Calculated properties

compound & space group & functional & remark & formation energy [eV per atom] & experiment \\
\hline
orthorhombic Mg₂ZrO₄ & Pbam & DFT-PBEsol & - & -2.98 & - \\
hexagonal La₂Pd₂GaAs & P-6m2 & PET-OMAD-S (machine-learned potential) & - & -1.04 & - \\
Ta2CTe2 & R-3m & r²SCAN+D3(BJ) & - & -0.56 & - \\
Ag4LiI5 & R-3m & hybrid DFT (HSE06) & - & -0.59 & - \\
hexagonal TaRhCo & P6₃/mmc & PET-OMat-S (machine-learned potential) & - & -0.39 & - \\
tetragonal HfTiTaSn & P4mm & PET-OMat-S (machine-learned potential) & - & -0.22 & - \\
trigonal ordered Zn₀.₆₂₅Hg₀.₃₇₅S & P3m1 & AM05 & doubtful: it includes the strain energy of another functional's geometry & -0.49 & - \\
orthorhombic K₅RbAu₄BrCl & Imm2 & mBEEF & - & -0.94 & - \\
trigonal Sn₂Ge₇Si₃ & P3m1 & DFT-PBEsol & - & 0.08 & - \\
cubic K₃SbTe₄ & I-43m & DFT (LDA) & - & -0.64 & - \\
orthorhombic Y₂RuP & Amm2 & DFT-PBEsol & - & -0.94 & - \\
rhombohedral LaAgPdIn & R3m & DFT-PBEsol & - & -0.54 & - \\
rhombohedral Ca₂Rh₃Cd & R-3m & rVV10 & - & -0.41 & - \\
hexagonal La₂Ni₂AsP & P-6m2 & LAK & - & -1.14 & - \\
monoclinic CdHgZnS₃ & Cm & DFT (r2SCAN) & - & -0.67 & - \\
rhombohedral silicon monophosphide & R3m & HSE06+D3(BJ) & - & -0.15 & SiP (Cmc21): formation enthalpy -61.9 kJ/mol (298 K) \\
monoclinic Sn₂Ge₂PAs₃ & C2 & hybrid DFT (HSE06) & - & 0.17 & - \\
orthorhombic CdHg₃SeTe₃ & Amm2 & mBEEF & - & -0.33 & - \\
NbAuAl2 & P4/mmm & PET-OMat-S (machine-learned potential) & - & -0.43 & - \\
hexagonal Ta₄C₂SiGe & P-6m2 & TM & - & -0.62 & - \\
tetragonal TiRh₂Ga & P4/mmm & AM05 & - & -0.76 & - \\
monoclinic SnPtS₄ & P2/m & DFT (LDA) & - & -0.34 & - \\
Ti2W5 & R-3m & hybrid DFT (HSE06) & - & 0.00 & - \\
monoclinic palladium(II) selenate & C2/c & DFT (LDA) & doubtful: it includes the strain energy of another functional's geometry & -0.68 & - \\
SrAg2GeSi & I4mm & MS-PBEl & doubtful: it includes the strain energy of another functional's geometry & -0.32 & - \\
triclinic Zn₃As₂O₈ & P-1 & DFT (LDA) & doubtful: it includes the strain energy of another functional's geometry & -1.49 & - \\
tetragonal MgAu₂Al & P4/mmm & BEEF-vdW & - & -0.42 & - \\
KLiS & P-6m2 & optPBE-vdW & - & -1.34 & - \\
orthorhombic Sr₂Pd₂FeRuGe₄ & C222 & vdW-DF2 & doubtful & -0.47 & - \\
rhombohedral Al₂Ni₃In & R-3m & mBEEF & doubtful: it includes the strain energy of another functional's geometry & -0.18 & - \\
orthorhombic Ba₂SnOS₃ & Immm & r²SCAN+D3(BJ) & - & -1.94 & - \\
orthorhombic Ga₂Al₂BN₅ & Imm2 & DFT (r2SCAN) & - & -0.96 & - \\